Simulation summary

GaAl2N2P [No. 4], lattice fixed to that of GaAl2N2As by WC -> electron effective mass 0.21 m_e